DFT results

Q: What does WC give for triclinic Li2ZnSiSeSTe2 in P1 (remark: doubtful)?
A: The electron effective mass is 0.29 m₀.

Task: estimate the PBEsol result for monoclinic Li6VSbO8 in P2 (remark: doubtful).
Answer: electron effective mass 2.58 m₀

Task: estimate the r²SCAN result for Cd2Zn8Se3S5Te2 in C2.
Answer: electron effective mass 0.15 m₀

Task: estimate the r2SCAN+D3(BJ) result for a two-dimensional structure of monoclinic Sb4S2SeTe3 in Cm (2-layer) (remark: doubtful).
Answer: electron effective mass 0.18 m₀

Q: What does r²SCAN give for GaB3N3P in P3m1 (remark: doubtful)?
A: The electron effective mass is 0.38 m₀.

Q: What does PBEsol+D3(BJ) give for a two-dimensional structure of rhombohedral SnS2 in R-3m (thickness 1 layer)?
A: The electron effective mass is 0.36 m₀.

Task: estimate the rev-vdW-DF2 result for rhombohedral CrCl3 in R-3.
Answer: electron effective mass 2.53 m₀

Q: What does r²SCAN give for Ca2SiGeO6 in Fm-3m?
A: The electron effective mass is 0.32 m₀.

Task: estimate the PBEsol result for orthorhombic Cs2CuNbS4 in Fddd.
Answer: electron effective mass 2.60 m₀

Q: What does r²SCAN give for NaAg3ZrSe4 in P-43m?
A: The electron effective mass is 0.30 m₀.

Q: What does r²SCAN give for B5P2AsSb2 in C2 (remark: doubtful)?
A: The electron effective mass is 0.29 m₀.

Q: What does r²SCAN give for Mg2AlGa3Te8 in C2?
A: The electron effective mass is 0.48 m₀.

Task: estimate the r²SCAN result for triclinic Zn2As2O7 in P-1.
Answer: electron effective mass 0.32 m₀

Q: What does BEEF-vdW give for Cs3Ag2Cl3Br2 in I4/mmm?
A: The electron effective mass is 0.34 m₀.

Q: What does r2SCAN+D3(BJ) give for Mo3TeSSe4 in Cm (remark: doubtful)?
A: The electron effective mass is 0.63 m₀.

Q: What does HSE12 give for AlGeO3 in P-31m?
A: The electron effective mass is 0.41 m₀.